Simulation summary

At the TASK on r2SCAN geometries level, the P-4m2 phase of GaAlAs₂ with silicon substituted for 3.12% of its arsenic atoms (6.8×10²⁰ dopants per cm³) (ordered alloy, periodic array of neutral dopants, at the undoped r2SCAN lattice, no spin-orbit coupling) (remark: not checked against measurements) shows a conduction band energy at the Γ point with respect to the CBM in the pristine host of 0.160 eV, a Γ-valley energy relative to the conduction band edge (doped minus undoped) of 0.012 eV, an energy of the conduction valley at 0.94 along Γ→M above the CBM, undoped host of 0.352 eV and a doping-induced change in the energy of the electron valley at 0.94 along the Γ→M line above the conduction band edge of -0.024 eV.
At the r2SCAN level, the P-4m2 phase of GaAlAs₂ with silicon substituted for 3.12% of its aluminum atoms (3.4×10²⁰ dopants per cm³) (ordered alloy, periodic array of neutral dopants, at the undoped r2SCAN lattice, no spin-orbit coupling) (remark: not checked against measurements) shows a conduction band energy at the Γ point with respect to the CBM in the pristine host of 0.074 eV, a Γ-valley energy relative to the conduction band edge (doped minus undoped) of -0.032 eV, an energy of the conduction valley at 0.94 along Γ→M above the CBM, undoped host of 0.304 eV and a doping-induced change in the energy of the electron valley at 0.94 along the Γ→M line above the conduction band edge of 0.004 eV.